DFT results

trigonal Rb$_2$PbSnBi$_2$ [P3m1] by r2SCAN+rVV10 → energy above the convex hull 16 meV per atom, atomisation energy per atom 2.57 eV atom⁻¹, D$_{calc}$ 6.21 g/cm3, formation energy with SOC -0.347 eV atom⁻¹
orthorhombic Sc$_6$Rh$_5$Au [Cmmm] by r2SCAN → volume per atom 17.0 Å³ per atom
tetragonal Ti$_2$GeO$_6$ [P4$_2$/mnm] by r2SCAN → effective hole mass parallel to the ab plane 1.6 m0, c-axis hole effective mass 2.3 m0
orthorhombic La$_3$Ir$_2$Cu$_2$Ge$_4$ [Immm] by r2SCAN → 5d-projected local density of states at the Fermi level per eV per lanthanum atom 1.01, 4f-projected local density of states at the Fermi level per eV per lanthanum atom 0.087, 5d-projected local density of states at the Fermi level per eV per iridium atom 0.32, 3d-projected local density of states at the Fermi level per eV per copper atom 0.11, 4s-projected local density of states at the Fermi level per eV per germanium atom 0.031, 4p-projected local density of states at the Fermi level per eV per germanium atom 0.29
Rb2HgNpCl6 [R3] by r2SCAN+U → Np–Cl nearest-neighbor distance 2.62 Å, Rb–Cl nearest-neighbor distance 3.29 Å, Hg–Cl nearest-neighbor distance 3.66 Å
monoclinic Sr$_2$AuSi [P2$_1$/m] by r2SCAN → volume per atom 29.2 Å³ per atom
SrIn2NpF8 [Pmmm] by r2SCAN → hole effective mass along [100] 1.2 m0, b-axis hole mass m$_h$,b 1.4 m0, c-axis hole effective mass 1.6 m0
orthorhombic Ba$_6$Au$_5$Ge [Cmmm] by r2SCAN → position of the reflectivity dip 420 nm, reflectance at the dip minimum 25 %
Y5PtGa2 [I4/mcm] by r2SCAN → Y 4d orbital occupancy per atom 1.9, centroid of the occupied Y 4d PDOS (E$_F$ = 0) -1.59 eV, Pt 5d orbital occupancy per atom 9.0, centroid of the occupied Pt 5d PDOS (E$_F$ = 0) -3.24 eV, Ga 4s orbital occupancy per atom 1.1, centroid of the occupied Ga 4s PDOS (E$_F$ = 0) -6.32 eV
Ba2SrSbN [P4/mmm] by HSE06 → computed direct gap E$_g$^dir 0.27 eV, computed fundamental gap including spin–orbit effects 0.26 eV, computed direct band gap with SOC 0.26 eV
monoclinic KBeSbSe$_3$ [P2$_1$/m] by r2SCAN+rVV10 → energy above the convex hull 60 meV per atom, atomisation energy per atom 3.41 eV atom⁻¹, D$_{calc}$ 4.04 g/cm3, formation energy with SOC -0.791 eV atom⁻¹
cubic ScRu$_3$C [Pm$\bar{3}$m] by r2SCAN → σ$_{abs}$/V for a small spherical nanoparticle in water at λ = 400–700 nm 5.8 μm²/μm³, σ$_{abs}$/V for a small spherical nanoparticle in water at λ = 700–1350 nm 5.9 μm²/μm³